rev-vdW-DF2//r²SCAN+rVV10 run on Ti(0001) whose terrace holds 5.1 Cl atoms per nm², etch step *TiCl2 + *Cl → TiCl3(g) (the Ti is an adatom, and takes Cl from the terrace), surface area of 1.19 nm² per cell (remark: not checked against measurements; its electronic state is in doubt; r2SCAN+rVV10's magnetism here may be an artefact; the open-shell product is less sure) finished: reaction energy to the separated products = 5.01 eV
transition-state theory on optB88-vdW//r²SCAN+rVV10 run on non-crystalline Si3N4 with 4.3 surface NH2 and 4.3 surface NH per square nanometer, reaction N-H* + TiBr4 → N-TiBr3* + HBr, surface cell area 1.16 nm², p = 10 Pa (remark: r2SCAN+rVV10 missed its lab check on sticking probabilities; includes a surface proton's move; its edge-sharing tetrahedra may be unusually reactive; one patch of a glass that a learned potential made; the adsorbed by-product has given its proton to another atom; the saddle may be that of another motion; the slab has a lower form) finished: log₁₀ of the net reaction rate per surface site (s⁻¹) at 150 °C, side reactions ignored = 0.8, log₁₀ of the net reaction rate per surface site (s⁻¹) at 250 °C, side reactions ignored = 3.1, log₁₀ of the net reaction rate per surface site (s⁻¹) at 350 °C, side reactions ignored = 3.7, log₁₀ of the net reaction rate per surface site (s⁻¹) at 450 °C, side reactions ignored = 3.3
DFT (PBEsol) run on low quartz (SiO2), vacancy-mediated S diffusion on the O sublattice, path: the lowest for long-range travel along one line, charge 0 (remark: not checked against measurements) finished: Em = 4.43 eV
r²SCAN+rVV10 + harmonic transition-state theory on rescaled rev-vdW-DF2 geometries and vibrations run on inward diffusion of O at the Al/Sc-terminated Al3Sc(111) surface, the most weakly bound atom of an adsorbed layer of 4.6 O atoms/nm² (4 per cell), with the others left on the surface, from its most stable site on the surface to that up to 2.15 Å deep (remark: not checked against measurements) finished: base-10 logarithm of the rate constant in s⁻¹ at 200 °C = 3.8, base-10 logarithm of the rate constant in s⁻¹ at 300 °C = 5.4, base-10 logarithm of the rate constant in s⁻¹ at 400 °C = 6.5
HISS run on an N vacancy near the interface of Al2O3 on GaN(0001), 1.5 Å into the GaN from interface 1, the Ga face, (0001), of GaN against Al2O3, at a site bonded to 4 Ga (remark: one site in one model; shallow levels aren't counted; the defect moves or rebonds away from this site; includes a wider rearrangement of the stack) finished: charge state with minimum formation energy at the GaN VBM = 3 e, lowest-energy charge state with the Fermi level at the GaN CBM = -1 e
rev-vdW-DF2 run on WF6 adsorbed on the bare (110) facet of W, coverage 0.88 per nm², reacted: split into WF5 (on W) and F (on W), 1 W-F bond opened (remark: the same calculation in r2SCAN+rVV10 missed its lab check; other products may be lower) finished: energy of reactive adsorption from the gas phase, negative for exothermic adsorption = -3.10 eV
RPBE run on GaN in P63mc, No. 186, hexagonal wurtzite, tensile loading parallel to [10-11], cell otherwise free to deform (remark: the same calculation in r2SCAN missed its lab check) finished: ideal tensile strength (first maximum of the true stress) = 29.2 GPa
HSE06 ΔSCF on r²SCAN+rVV10 geometries run on hydroxylated monoclinic ZrO2 (-111) facet with 4.5 μ-OH groups per nm², surface Zr atom (bonded to 6 O, and to O of the adsorbate; 1.5 Å below the adsorbate-free surface's top heavy atom) beside the adsorbed product of the step O-Zr(NEtMe)3* + H2O → O-Zr(NEtMe)2(OH)* + HNEtMe (earlier: Zr(NEtMe)4 binds at O-H and loses NEtMe as HNEtMe), surface concentration Γ = 0.75 nm⁻² (remark: its lab check passed, but had no case like this; the product may have lower forms; less sure for a transition metal in a compound) finished: Zr 3d5/2 core-level shift with respect to the substrate line = 0.01 eV
LAK on r²SCAN geometries run on a-GaZnO (Ga:Zn = 5:1), O atom (bonded to 3 Ga at 1.86 to 2.07 Å), defect-free, melt-quenched sample 1 (remark: such values missed their lab check; a learned potential made the glass) finished: C_Q(¹⁷O) = -4.42 MHz
r²SCAN+rVV10 run on Ta/N co-doped SrTiO3 perovskite (1 Ta replacing Ti and 1 N replacing O per 8 f.u.), lowest-energy config. found, stress σ = 0, s.g. P1 (remark: not checked against measurements) finished: average bond length dav of Sr = 2.739 angstrom, minimum first-shell bond length R_min of Sr = 2.570 angstrom, effective coordination number of Sr = 11.3, largest deviation of Sr from its ideal lattice site = 0.10 angstrom, average bond length dav of Ti = 1.953 angstrom, minimum first-shell bond length R_min of Ti = 1.888 angstrom
one-shot HSE06 on r²SCAN+rVV10 orbitals and geometries run on slab model of the monoclinic Hf0.5Zr0.5O2 (111) surface (P21/c, free-standing, 5 cation layers), alternating Hf and Zr planes, 3 H2O adsorbed per 49 Å² cell on each surface (remark: not checked against measurements; sensitive to the arrangement of H; the k-mesh can miss a band edge) finished: electron affinity (E_vac − bulk EC), higher-E_vac face = 2.01 eV, E_vac − E_CBM(bulk) at the face with the lower vacuum level = 1.97 eV
transition-state theory on r²SCAN+rVV10 run on single Cl atom adsorbed on Ir(111) (remark: this method missed its lab check on barriers) finished: rate constant k_hop(25 °C) per path, easiest direction = 1e+10 s⁻¹, rate constant k_hop(100 °C) per path, easiest direction = 3.3e+10 s⁻¹, rate constant k_hop(250 °C) per path, easiest direction = 1.3e+11 s⁻¹
r2SCAN meta-GGA run on a-InZnO (In:Zn = 1:2), Zn atom (neighbours O at 1.93, 1.96 and 2.00 Å; nearest metal Zn at 2.86 Å; 1.95 Å from the defect) at an O vacancy holding one H (charge 0; as H on metal; the missing O was bonded to 1 In and 3 Zn; nearest metals In at 1.9 Å, Zn at 1.9 Å, In at 2.4 Å, In at 2.6 Å and Zn at 3.2 Å) (remark: not checked against measurements; a learned potential made the glass; it may ionize in a larger cell; the isotropic part lacks core polarization; this form is never the stable one in HSE06) finished: a_iso(⁶⁷Zn) = 212 MHz, ⁶⁷Zn hyperfine coupling Axx (smallest-magnitude principal value) = 204 MHz, intermediate-magnitude principal value of the ⁶⁷Zn hyperfine tensor = 206 MHz, principal value of A(⁶⁷Zn) with the largest magnitude = 227 MHz
rev-vdW-DF2 run on adlayer of ZrCp on Si-terminated ZrSi2(021) (axes c < a < b), in-plane cell area 1.53 nm² (remark: not checked against measurements; at best metastable in rev-vdW-DF2; a forced packing, past saturation) finished: average formation energy per adsorbate at a coverage of 6.6 nm⁻², relative to bulk Zr and gas-phase CH4 and H2 = 5.02 eV
RPBE ΔSCF on r²SCAN+rVV10 geometries run on bare Ru(0001), Ga atom (in C2H5Ga; bonded to C, and to 3 Ru of the surface) of reacted GaEt3 (split into C2H5Ga (on Ru) and 2 × C2H5 (on Ru)), coverage 0.99 per nm² (remark: its lab check passed, but had no case like this; its calibration, in a metal, may not carry over; other products may be lower) finished: binding energy Eb of the gallium 2p3/2 level with respect to the Fermi energy after calibration to one experimental line = 1115.97 eV
HSE06 on r²SCAN geometries run on amorphous InGaZnO4, Ga atom (bonded to 5 O at 1.86 to 2.11 Å), defect-free, quenched sample 1 (remark: such values missed their lab check; a learned potential made the glass) finished: ⁷¹Ga C_Q = -27.8 MHz